Computed values

Crystal, Symmetry, System, Functional, VBM depth below vacuum [eV]
rutile ZnF₂, P4₂/mnm, "(001) slab, 6.3-Å-thick slab", HSE06@PBE, 10.31
CsRbSnF₆, P3m1, "(11-20) slab, 9.3-Å-thick slab", PBEsol, 8.16
CaCN₂, R-3m, "(11-20) slab, 5.6-Å-thick slab", PBE, 4.13
Pb3SSe2, P-3m1, "(11-20) surface, 8.7 Å film", PBEsol, 4.67